Computed values

Formula & Space group & Method & Result \\
\hline
Sc$_{5}$Zr$_{4}$Ag & P4/mmm & r2SCAN & D(E$_{F}$) 1.06 per eV per atom \\
VNi5Zn4 & P4/mmm & r2SCAN & average Bader volume per V atom 10.1 Å³; average Bader volume per Ni atom 12.2 Å³; average Bader volume per Zn atom 11.1 Å³ \\